When a V_Cu^{×} center (next to 2 Au and 10 Cu) in orthorhombic Cu3Au in No. 47 (32-atom host supercell, Au-rich regime) is calculated with GGA-PBEsol, the formation energy is 1.16 eV.

When a Ge_Si^{×} center (site 2 of 5) in hexagonal GeSi5 in No. 186 (48-atom host supercell, Ge-rich regime) is calculated with PET-OMat-S (machine-learned potential), the formation energy is 0.05 eV.

When a neutral Pt-on-Se antisite (site 3 of 6) in TiPt4S4Se6 in P3m1 (45-atom cell, from the pure elements) is calculated with rev-vdW-DF2, the formation energy is 0.81 eV.

We ran GGA-PBEsol on a neutral In vacancy (site 2 of 3) in ScIn6GaN8 in C2/m (32-atom cell, from the pure elements) and found that its formation energy is 4.44 eV.

We ran LDA on a V_Rh^{×} center in tetragonal Rh4TiMg3 in No. 123 (pure-element reservoirs, 32-atom supercell) (remark: doubtful: it includes the strain energy of another functional's geometry) and found that its formation energy is 1.84 eV.

We ran GGA-PBEsol on a neutral W vacancy (site 1 of 4) in Ta2W9Mo in I4/mmm (24-atom cell, from the pure elements) and found that its formation energy is 3.75 eV.

We ran r²SCAN on a V_Si^{×} center (site 3 of 5) in monoclinic Sn3Si5CGe7 in No. 8 (pure-element reservoirs, 48-atom supercell) and found that its formation energy is 2.92 eV.

When a V_Ca^{×} center in monoclinic Ag2CaBa2S4 in No. 12 (pure-element reservoirs, 36-atom supercell) is calculated with r²SCAN (remark: doubtful: it includes the strain energy of another functional's geometry), the formation energy is 6.50 eV.

We ran SOGGA on a Bi_La^{×} center in monoclinic BiLaRb2S4 in No. 10 (pure-element reservoirs, 32-atom supercell) (remark: doubtful: it includes the strain energy of another functional's geometry) and found that its formation energy is 4.33 eV.

When a V_P^{×} center (site 2 of 3) in orthorhombic Ga3P2As in No. 21 (pure-element reservoirs, 24-atom supercell) is calculated with GGA-PBEsol, the formation energy is 3.23 eV.

We ran HSE on a V_O^{×} center (next to 1 Mg and 3 Zn) in hexagonal ZnCdMgO3 in No. 186 (pure-element reservoirs, 48-atom supercell) and found that its formation energy is 4.68 eV.

When a Bi_Na^{×} center in rhombohedral Ti2BiNaO6 in No. 146 (pure-element reservoirs, 40-atom supercell) is calculated with GGA-PBEsol (remark: doubtful), the formation energy is 3.52 eV.

When a V_Pb^{×} center (site 2 of 3) in rhombohedral Pb3MgSe2Te2 in No. 160 (pure-element reservoirs, 32-atom supercell) is calculated with r2SCAN+rVV10, the formation energy is 2.22 eV.

We ran r²SCAN on a V_Ga^{×} center in tetragonal Ga2ZnCuLa in No. 119 (pure-element reservoirs, 25-atom supercell) and found that its formation energy is 2.11 eV.

When a V_Ru^{×} center (next to 4 Al, 3 Ta and 1 Ti) in trigonal Al3Ru6TaTi2 in No. 164 (pure-element reservoirs, 36-atom supercell) is calculated with PET-OMAD-S (machine-learned potential), the formation energy is 2.41 eV.

When a Se_Ge^{×} center (site 6 of 6) in triclinic Ge6SSe4Te in No. 1 (pure-element reservoirs, 24-atom supercell) is calculated with HSE (remark: doubtful: it includes the strain energy of another functional's geometry), the formation energy is 1.61 eV.

We ran r2SCAN+rVV10 on a V_Sr^{×} center in trigonal InSrP in No. 156 (pure-element reservoirs, 27-atom supercell) (remark: doubtful) and found that its formation energy is 3.60 eV.

When a neutral Cu-on-Ca antisite in Ca2CuN2 in I4/mmm (25-atom cell, from the pure elements) is calculated with LDA (remark: doubtful: it includes the strain energy of another functional's geometry), the formation energy is 4.51 eV.

We ran PET-OMat-S (machine-learned potential) on a V_Ca^{×} center in cubic AgAuYCa in No. 216 (pure-element reservoirs, 32-atom supercell) and found that its formation energy is 1.94 eV.

We ran r²SCAN on a neutral Zr interstitial in Zr3TaSe7Te in Cm (36-atom cell, from the pure elements) (remark: doubtful: it includes the strain energy of another functional's geometry) and found that its formation energy is -1.81 eV.

We ran SevenNet-l3i5 (machine-learned potential) on a V_Ti^{×} center in hexagonal SnTi2N in No. 194 (pure-element reservoirs, 32-atom supercell) and found that its formation energy is 2.14 eV.

We ran PET-MAD-S 1.6 (machine-learned potential) on a neutral Si vacancy (site 4 of 6) in NbSi3C4 in Pm (32-atom cell, from the pure elements) and found that its formation energy is 4.77 eV.

We ran r²SCAN on a V_Ge^{×} center in monoclinic SnGe2SiO8 in No. 10 (pure-element reservoirs, 48-atom supercell) and found that its formation energy is 12.12 eV.

We ran GGA-PBEsol on a V_Ta^{×} center in monoclinic TaMnCa2O6 in No. 11 (pure-element reservoirs, 40-atom supercell) and found that its formation energy is 7.95 eV.